Cu2HgGeS2Te2 (space group Fmm2), -1.6% biaxial strain in the (010) plane by DFT-r2SCAN => distance from Cu to its farthest first-shell neighbor 2.552 Å, out-of-plane strain normal to (010) 1.115 %